[LAK + Boltzmann transport with a constant mean free path] SnAl5Ba5 (P-6m2, #187), crystal structure from r2SCAN (remark: the same calculation in r2SCAN missed its lab check): Hall carrier concentration nH at 295 K (from the magnitude of the mean RH) = 0.839 ×10²² cm⁻³, μ_Hall/ℓ (T = 295 K, MFP ℓ in nm) = 1.50 cm²/Vs
[HSE06 (relaxed in HSE06) + transition-state theory with r²SCAN prefactors] interstitial H in amorphous InGaZnO4 (cooled at 3 K/ps), 168-atom sample no. 3 (remark: a learned potential made the glass; the activation energy is too high, to judge by measurements): effective activation energy of defect diffusion, charge state +1, 100 to 400 °C = 1.09 eV, common logarithm of the pre-exponential diffusion constant D₀ in cm² s⁻¹, charge state +1, 100 to 400 °C = -2.0
[ωB97X-D3(BJ)] the gas-phase oxidative addition IrCl3 + H2 → IrH2Cl3: transition-state entropy at 298 K and 1 bar (relative to the separated reactants, triplet path, step 2 of 2) = -107.5 J/(mol K), zero-point contribution to the transition-state enthalpy (relative to the separated reactants, triplet path, step 2 of 2) = 11.3 kJ/mol
[r²SCAN ΔSCF on r²SCAN+rVV10 geometries] pristine Cu(111), O atom (bonded to S, and to 2 Cu of the surface) of intact adsorbed SO2, at a coverage of 1.14/nm² (remark: not checked against measurements): O 1s binding energy shift relative to O bonded to S in gas-phase SO2 (work function of the adsorbate-free surface added) = -4.74 eV, initial-state term of ΔEB(O 1s) relative to O attached to S in SO2 gas, after adding the work function Φ of the adsorbate-free surface = -0.54 eV, final-state relaxation contribution to the O 1s chemical shift from oxygen bonded to sulfur in the free SO2 molecule, vacuum-referenced by adding the adsorbate-free surface's work function = -4.20 eV
[r²SCAN+rVV10] amorphous SiO2 slab with an areal density of 4.1 OH per nm², etch step (*O)3Si(OH) + HF(g) → (*O)3SiF + H2O(g) (HF replacing OH, with a neighbouring group of the surface as the proton's relay), Si site with initial Si–O bond lengths of 1.60, 1.63, 1.64 and 1.64 Å, cell area 1.45 nm² (remark: one patch of a glass that a learned potential made; one site of one small amorphous model; the surface is metastable, as it has a lower form): interatomic Si-F distance in the activated complex (bond made by the reaction) = 1.77 Å, O-H distance at the transition state (a bond that the reaction forms, shorter of two) = 1.05 Å, O-H distance at the transition state (a bond that the reaction forms, longer of two) = 1.71 Å, F-H separation at the saddle point (bond broken in the reaction) = 1.47 Å, O-H separation at the saddle point (bond broken in the reaction) = 1.01 Å, Si-O separation at the saddle point (bond broken in the reaction) = 1.72 Å
[r²SCAN-D4//ωB97X-D3(BJ)] gas-phase dissociative electron attachment e⁻ + SiF3(OEt) → SiF2(OEt)⁻ + F (remark: not checked against measurements): reaction threshold energy from thermochemistry at 0 K = 5.06 eV
[harmonic transition-state theory on optB88-vdW//rev-vdW-DF2] cleavage of hydrogen from surface-bound SiH2Cl2, with SiHCl2 and H both staying adsorbed, on Mo3Si(110) terminated by silicon (remark: the same calculation in rev-vdW-DF2 missed its lab check on barriers): log10 of the forward rate constant in s⁻¹ at 200 °C = 10.9, log10 of the forward rate constant in s⁻¹ at 300 °C = 11.3, log10 of the forward rate constant in s⁻¹ at 400 °C = 11.7, reactive sticking coefficient at 300 °C (log10) = 0.0
[GGA-PBEsol] zinc blende AlN with Ga on 33.3% of the cation sites, stress-free, one quasi-random Al32Ga16N48 cell (remark: not checked against measurements): total energy difference with respect to the wurtzite phase = 27.6 meV per formula unit